Calculated properties

Q: What does PBE give for Ga₃BSb₄ (space group R3m, #160)?
A: The D_calc is 5.433 g/cc, the mean nearest-neighbor separation is 2.536 angstrom, the lattice parameter a is 4.232 angstrom, the unit-cell parameter c is 41.79 angstrom and the average first-shell bond length around the Sb site is 2.594 angstrom.

Q: What does PBE+D3(BJ) give for Zr₂SSeTe₂ (space group P3m1, #156)?
A: The D_calc is 5.806 g/cc, the mean nearest-neighbor separation is 2.720 angstrom, the lattice parameter a is 3.736 angstrom and the avg. NN distance at the Zr site (6 neighbors) is 2.773 angstrom.

Q: What does rev-vdW-DF2 give for MgGe2SnO5 (space group P3m1)?
A: The D_calc is 4.544 g/cc, the mean nearest-neighbor separation is 2.038 angstrom, the lattice parameter a is 3.220 angstrom, the unit-cell parameter c is 14.99 angstrom and the avg. NN distance at the Mg site (3 neighbors) is 1.863 angstrom.

Task: estimate the PBE result for AgLaO₃ (space group P6₃cm, #185).
Answer: D_calc 6.236 g/cc, mean nearest-neighbor separation 2.141 angstrom, lattice parameter a 6.865 angstrom, unit-cell parameter c 11.54 angstrom and avg. NN distance at the La site (7 neighbors) 2.492 angstrom

Task: estimate the PBEsol result for In₃Ni (space group P6₃/mmc, #194).
Answer: D_calc 7.278 g/cc, mean nearest-neighbor separation 2.580 angstrom, lattice parameter a 8.573 angstrom, unit-cell parameter c 2.891 angstrom and minimum distance from Ni to any other atom 2.580 angstrom

Task: estimate the PBEsol result for Zr₂SiN₄ (space group R3m, #160).
Answer: D_calc 5.438 g/cc, mean nearest-neighbor separation 1.868 angstrom, lattice parameter a 6.535 angstrom, unit-cell parameter c 13.21 angstrom and average first-shell bond length around the Zr site 2.211 angstrom

Experiment gives AlAs (F-43m) a density of 3.729 g/cm³ (300 K).
Q: What does PBEsol give for rock-salt AlAs (space group Fm3̄m, #225)?
A: The D_calc is 4.667 g/cc, the mean nearest-neighbor separation is 2.627 angstrom, the lattice parameter a is 5.254 angstrom and the minimum distance from Al to any other atom is 2.627 angstrom.

Q: What does PBEsol give for HfCrCSi (space group R3m)?
A: The D_calc is 8.749 g/cc, the mean nearest-neighbor separation is 2.183 angstrom, the lattice parameter a is 3.081 angstrom, the unit-cell parameter c is 18.74 angstrom and the avg. NN distance at the Hf site (3 neighbors) is 2.216 angstrom.

Task: estimate the PBEsol result for NbZr₃C₄ (space group Pm3̄m, #221).
Answer: D_calc 7.024 g/cc, mean nearest-neighbor separation 2.305 angstrom, lattice parameter a 4.611 angstrom and avg. NN distance at the Nb site (6 neighbors) 2.305 angstrom

Q: What does PBE give for SnTiSr₂O₆ (space group P4/mmm, #123)?
A: The D_calc is 5.576 g/cc, the mean nearest-neighbor separation is 2.145 angstrom, the lattice parameter a is 4.031 angstrom, the unit-cell parameter c is 8.024 angstrom and the avg. NN distance at the Sr site (12 neighbors) is 2.846 angstrom.

As measured, Bi (rhombohedral, R-3m) has a density of 9.8 g/cm³ (298 K).
Task: estimate the PBE+D3(BJ) result for Bi (space group Fmmm, #69).
Answer: D_calc 10.62 g/cc, mean nearest-neighbor separation 3.094 angstrom, lattice parameter a 4.505 angstrom, unit-cell parameter b 4.661 angstrom, unit-cell parameter c 12.45 angstrom and avg. NN distance at the Bi site (3 neighbors) 3.192 angstrom

Task: estimate the PBE result for CoBC (space group P6̄m2, #187).
Answer: D_calc 5.819 g/cc, mean nearest-neighbor separation 1.851 angstrom, lattice parameter a 2.734 angstrom, unit-cell parameter c 3.603 angstrom and avg. NN distance at the Co site (18 neighbors) 2.508 angstrom